DFT results

At the r2SCAN+rVV10 level, the reaction F* + H* → HF(g) (recombinative desorption) at the two atoms of one dimer (Ge-F and Ge-H) on Si(001)-(2×1) with no spectator adsorbates around the reaction site (cell cross-section 2.36 nm² parallel to the surface) shows a ZPVE correction to the activation barrier of -0.08 eV and a ZPE correction to the reaction energy, with separated products as the final state of -0.02 eV.

According to r2SCAN+rVV10, the reaction O-Si(nPr)Cl2* + H2O → O-Si(nPr)Cl(OH)* + HCl (co-reactant's ligand exchange; following O-H* + Si(nPr)Cl3 → O-Si(nPr)Cl2* + HCl; the grafted Si is bonded to one O of the surface) on amorphous SiO2 with 4.1 OH per nm² (1.45 nm² cell) (remark: one patch of a glass that a learned potential made) has a zero-point vibrational energy (ZPVE) correction to the barrier height, measured from the adsorbed state of 0.01 eV, a ΔE_ZPE of the TS with respect to the separated reactants of 0.12 eV, a zero-point vibrational contribution to ΔE_ads in the pre-reaction state of 0.11 eV and a zero-point energy correction to the reaction energy from the separated reactants to the separated products of -0.04 eV.